DFT results

## ordered Nb₀.₅Ta₀.₅Al (Cmmm)
PBEsol+DMFT results
largest long-lived d-shell local moment in the paramagnetic state: 0.089 Bohr magnetons
maximum short-time (τ = 0) d-shell moment: 1.706 Bohr magnetons
mass enhancement factor: 1.051

## BaRuAs (P4/nmm)
PBEsol+DMFT results
largest long-lived d-shell local moment in the paramagnetic state: 0.048 Bohr magnetons
maximum short-time (τ = 0) d-shell moment: 1.452 Bohr magnetons
mass enhancement factor: 1.059